Calculated properties

Task: estimate the SevenNet-l3i5 (machine-learned potential) result for ZrTiO4 (I-4m2) (+1% uniaxial strain along [110]).
Answer: energy relative to the unstrained cell 0.469 meV/atom and uniaxial stress, positive in tension 1.148 GPa

Task: estimate the PET-OMat-S (machine-learned potential) result for In4Al2P3Sb3 (Cm) (+2.4% uniaxial strain along [100]).
Answer: energy relative to the unstrained cell 3.161 meV/atom and uniaxial stress, positive in tension 1.453 GPa